DFT results

Formula	Case	Theory	Remark	Result
dissociation of adsorbed NH3 into adsorbed NH2 and H on O-precovered Ru(0001) (7.9 O atoms per nm²)	slab cell with a surface area of 1.02 nm²	harmonic transition-state theory on RPBE//rev-vdW-DF2	-	log10(k_f/s⁻¹) at 200 °C -3.8; log10(k_f/s⁻¹) at 300 °C -0.8; log10(k_f/s⁻¹) at 400 °C 1.4; log10 of the reverse rate constant in s⁻¹ at 300 °C, per site at unit coverages 6.0; log10 of the reactive sticking coefficient at 300 °C, neglecting site blocking by the layer -10.6
CH2CO(a) → CH2(a) + CO(a) on the molybdenum (321) surface	-	harmonic transition-state theory on rev-vdW-DF2	this method missed its lab check on barriers	log10(k_f/s⁻¹) at 200 °C 5.2; log10(k_f/s⁻¹) at 300 °C 6.6; log10(k_f/s⁻¹) at 400 °C 7.7; log10 of the reverse rate constant in s⁻¹ at 300 °C, per site at unit coverages 4.5; log10 of the reaction probability per gas-surface collision at 300 °C 0.0